bare m-HfO2(-111) surface, surface Hf atom (bonded to 6 O, and to S of the adsorbate; 1.4 Å below the adsorbate-free surface's top heavy atom) beside intact adsorbed thiophene, coverage 0.76 per nm² by r2SCAN ΔSCF on r2SCAN+rVV10 geometries (remark: its lab check passed, but had no case like this; its calibration, in a metal, may not carry over; less sure for a transition metal in a compound) → core-level Hf 4f7/2 binding energy (from the vacuum level of the adsorbate-free surface, calibrated to one measured line) 21.66 eV
dehydrated a-SiO2 (strained, exposed Si sites, 1.4 free OH nm⁻²), Hf atom (bonded to 10 C and 2 Cl, and to O of the surface) of intact adsorbed HfCp2Cl2, coverage 0.69 per nm² by r2SCAN ΔSCF on r2SCAN+rVV10 geometries (remark: its lab check passed, but had no case like this; one small patch, and a learned potential made the glass; the surface is metastable, as it has a lower form; its calibration, in a metal, may not carry over; less sure for a transition metal in a compound) → core-level Hf 4f7/2 binding energy (from the vacuum level of the adsorbate-free surface, calibrated to one measured line) 23.08 eV